Computed values

Task: estimate the DFT (PBEsol) result for KScPo2 in #194.
Answer: CBM effective mass 0.60 mₑ

Q: What does SevenNet-l3i5 (machine-learned potential) give for MgCd2S2Te in #156?
A: The elastic stiffness c44 is 14.07 GPa, the Hill-averaged Poisson ratio is 0.346, the longitudinal wave velocity of the polycrystalline aggregate is 3.884 km/s, the polycrystalline transverse sound velocity is 1.885 km/s and the θ_D from elastic constants is 206.8 K.

Q: What does r2SCAN meta-GGA give for rutile-type ZrO2 (+1% isotropic strain within the (001) plane) (remark: without LO-TO splitting)?
A: The highest optical phonon frequency at Γ is 762 cm^-1.
Experimentally, unstrained ZrO2 (monoclinic, P21/c) has a highest zone-centre phonon of 757 cm⁻¹ (highest Raman-active mode, Raman spectroscopy).

Q: What does HSE06 hybrid DFT give for ordered Al0.25In0.75Se in #221 (using the AlIn3Te4 cell parameters) (remark: without LO-TO splitting)?
A: The highest optical phonon frequency at Γ is 113 cm^-1.

Task: estimate the DFT (PBEsol) result for Ti2AlN in #194 (-0.5% isotropic strain within the (0001) plane) (remark: without LO-TO splitting).
Answer: highest optical phonon frequency at Γ 624 cm^-1

Q: What does r2SCAN meta-GGA give for Mo4Al in #87?
A: The room-temperature resistivity is 29 μΩ-cm.

Task: estimate the MACE-MPA-0 (machine-learned potential) result for CaPtPb2O6 in Cmmm (+1.5% uniaxial strain along [100]).
Answer: mean atomic volume 15 Å³/atom

Q: What does r2SCAN+SOC give for MnPt3Ga2 in #164 (remark: not the ground state)?
A: The total magnetic moment per atom is 0.7 Bohr magnetons per atom.

Q: What does DFT (PBEsol) give for CaInSeS in #160?
A: The DOS near E_F (about ±0.2 eV) is 0.705 states/eV per atom, the ⟨v_F⟩ is 2.400 10⁵ m/s, the VRH shear modulus G is 26.26 GPa, the Hill-averaged Young's modulus is 67.68 GPa, the elastic stiffness c11 is 77.20 GPa and the elastic stiffness c12 is 35.14 GPa.

Q: What does DD-PBE0 give for HfTiSi2O8 in C222 (-2.25% uniaxial strain along [010], other dimensions held)?
A: The theoretical direct gap E_g,dir is 4.801 eV.

Q: What does SevenNet-l3i5 (machine-learned potential) give for YScAu in #107?
A: The bulk modulus B_0 is 52 GPa.

Q: What does optB88-vdW give for Pt10PdAu in #12?
A: The DOS near E_F (about ±0.4 eV) is 1.400 states/eV per atom.

Q: What does DFT-LDA give for ZrNbW2N4 in #25?
A: The theoretical bandgap is 0.0 eV.

Task: estimate the HISS result for InGaTe3 in P21/m.
Answer: theoretical direct gap E_g,dir 0.458 eV

Task: estimate the DFT (PBEsol) result for ordered W1.5Mo1.5Ru in #115.
Answer: DOS near E_F (about ±0.2 eV) 1.046 states/eV per atom

Task: estimate the HSE06 hybrid DFT result for BaRh2Sn2 in I4/mmm.
Answer: DOS near E_F (about ±0.2 eV) 0.288 states/eV per atom

Task: estimate the HSE06 hybrid DFT result for Ge6SSeTe4 in #156.
Answer: theoretical bandgap 0.6 eV

Task: estimate the DFT (PBEsol) result for ordered Mg0.5Hg0.5Te in #8.
Answer: bulk modulus B_0 39 GPa

Task: estimate the DFT (PBEsol) result for KLaBaF6 in #143.
Answer: ρ 4.933 g/cm^3, average distance from each atom to its closest neighbor 2.483 Å, lattice parameter along the a axis 6.599 Å, unit-cell edge length c 3.832 Å and average distance from the Ba site to its 9 nearest neighbors 2.679 Å

Q: What does GW (G₀W₀@LDA) give for rock salt SrO in #225 (under an applied pressure of 8 GPa)?
A: The theoretical direct gap E_g,dir is 5.377 eV.
Measurements on SrO (NaCl structure, Fm-3m) at ambient pressure find a smallest direct gap of 5.79 eV (2 K, at X).

Task: estimate the DFT (PBEsol) result for GeSiN2O in Cc.
Answer: θ_D from elastic constants 628.4 K

Q: What does HISS+SOC give for L12 Pt3Cd (using the Pt3In cell parameters)?
A: The theoretical bandgap is 0.0 eV.

Q: What does HSE06+D3(BJ) give for Sc3AsS2Se4 in #8 (+1.5% [010] uniaxial strain)?
A: The theoretical bandgap is 1.4 eV.

Task: estimate the HSE06 hybrid DFT result for BeAg2GeSe4 in #121.
Answer: mean atomic volume 23 Å³/atom